First-principles data

CH₃ adlayer on the Al/Ir-terminated IrAl(110) surface, 1.02 nm² surface supercell | rev-vdW-DF2 | WF at 9.8 per nm²: 4.30 eV | Bader net charge per adsorbed species (mean) at 9.8/nm²: -0.28 e | WF at 10.8 per nm²: 4.19 eV | Bader net charge per adsorbed species (mean) at 10.8/nm²: -0.30 e | WF at 11.7 per nm²: 4.09 eV | Bader net charge per adsorbed species (mean) at 11.7/nm²: -0.30 e
missing W atom in amorphous W₅₀Si₂₀N₃₀, avg. over sites | PBEsol on r²SCAN geometries (remark: not checked against measurements; a learned potential made the glass; sites were chosen for an easy hop of the host's atom) | activation barrier for an adjacent W atom to fill the vacancy: 1.26 eV
clean Mo(110), inhibitor layer of benzaldehyde (bound by benzaldehyde → C7H5O* + ½ H2), 1.54 nm² surface unit cell | RPBE//r²SCAN+rVV10 (remark: r2SCAN+rVV10 missed its lab check on layers' densities and losses) | areal density at saturation (limit: no sites left, or further molecules bound more than 2.0 eV less strongly than the first): 2.6 molecules per nm²
reaction Sb(SH)₂(g) + e⁻ → Sb(SH)⁻(g) + SH(g) | r²SCAN-D4//ωB97X-D3(BJ) (remark: not checked against measurements) | thermochemical threshold Eth(0 K): 1.06 eV